Computed values

W6Mo5Fe (P-1) was studied in r2SCAN, where its states at the Fermi level equals 0.41 per eV per atom.